Computed values

crystal	system	functional	result
second transition state in the aqueous cleavage of the Si-Si bond of Si(OH)3-SiH2SiH3 (a cluster model of silicon) by F⁻	3 further explicit waters, etchant at 1 mol/L, associative path; at this point: Si-Si breaks	ωB97M-V/SMD//B3LYP-D4	Wiberg bond index of the Si–Si bond to the leaving group 0.33; partial charge on the central Si from IAO population analysis 1.86 e; IAO partial charge of the leaving silicon atom -0.30 e
second intermediate in the aqueous oxidation of the Si-Si bond of Si(OH)3-SiH2PH2 (a cluster model of phosphorus-doped silicon) by peracetic acid	3 further explicit waters, etchant at 1 mol/L, multistep oxidation; at this point: adduct	ωB97M-V/SMD//B3LYP-D4	Wiberg bond index of the Si–Si bond to the leaving group 0.84; partial charge on the central Si from IAO population analysis 1.52 e; IAO partial charge of the leaving silicon atom 0.28 e
intermediate in the aqueous cleavage of the Si-Si bond of SiF3-SiH3 (a cluster model of silicon) by HF with H3O⁺	3 further explicit waters, etchant at 1 mol/L, its parts already together, associative path; at this point: adduct	ωB97M-V/SMD//B3LYP-D4	Wiberg bond index of the Si–Si bond to the leaving group 0.90; partial charge on the central Si from IAO population analysis 1.68 e; IAO partial charge of the leaving silicon atom 0.29 e
first intermediate in the aqueous oxidation of the Si-Si bond of SiH(OH)2-SiH3 (a cluster model of silicon) by peracetic acid with HF	3 further explicit waters, etchant at 1 mol/L, its parts already together, multistep oxidation; at this point: adduct	ωB97M-V/SMD//B3LYP-D4	Wiberg bond index of the Si–Si bond to the leaving group 0.88; partial charge on the central Si from IAO population analysis 1.21 e; IAO partial charge of the leaving silicon atom 0.31 e
first intermediate in the aqueous cleavage of the Si-Si bond of Si(NH2)3-SiH3 (a cluster model of silicon-rich nitride) by F⁻	3 further explicit waters, etchant at 1 mol/L, associative path; at this point: adduct	ωB97M-V/SMD//B3LYP-D4	Wiberg bond index of the Si–Si bond to the leaving group 0.85; partial charge on the central Si from IAO population analysis 1.45 e; IAO partial charge of the leaving silicon atom 0.23 e; Si-F WBO (newly formed bond) 0.39
first-formed intermediate of Si-Si bond scission in Si(OH)3-SiH2F (cluster model of silicon) by HF2⁻ in aqueous solution	3 further explicit waters, etchant at 1 mol/L, associative path; at this point: adduct	ωB97M-V/SMD//B3LYP-D4	Wiberg bond index of the Si–Si bond to the leaving group 0.84; partial charge on the central Si from IAO population analysis 1.55 e; IAO partial charge of the leaving silicon atom 0.76 e; Si-F WBO (newly formed bond) 0.40
first intermediate in the aqueous cleavage of the Si-Si bond of SiH3-SiH3 (a cluster model of silicon) by F⁻	6 further explicit waters, etchant at 1 mol/L, associative path; at this point: adduct	ωB97M-V/SMD//B3LYP-D4	Wiberg bond index of the Si–Si bond to the leaving group 0.97; partial charge on the central Si from IAO population analysis 0.56 e; IAO partial charge of the leaving silicon atom 0.33 e; Si-F WBO (newly formed bond) 0.25
first transition state in the aqueous cleavage of the Si-Si bond of SiF-Si at a corner of a ten-atom cage cut from silicon and capped with H, as on a (111) face (a cluster model of silicon) by NH2O⁻	3 further explicit waters, etchant at 1 mol/L, associative path; at this point: Si-O forms	ωB97M-V/SMD//B3LYP-D4	Wiberg bond index of the Si–Si bond to the leaving group 0.96; partial charge on the central Si from IAO population analysis 0.60 e; IAO partial charge of the leaving silicon atom 0.22 e; Wiberg bond order of the Si–O bond being formed 0.07